Calculated properties

ordered Ga0.5Al0.5N [No. 166]; HSE03; computed minimum vertical band gap 4.041 eV
S2Se4Zr3 [No. 156]; DFT-LDA; volume 22.8 Å³/atom
AgNiY2 [No. 38], applied [001]–[100] shear of +2.25%; HSE06 hybrid DFT; computed band gap E_g 0.00 eV
ordered Mg0.5Cd0.25Zn0.25S [No. 160]; r2SCAN meta-GGA; ρ_calc 4.104 g cm⁻³; mean nearest-neighbour distance 2.598 Å; lattice parameter a 3.698 Å; c 36.35 Å; average of the 6 shortest interatomic distances from the S site 2.619 Å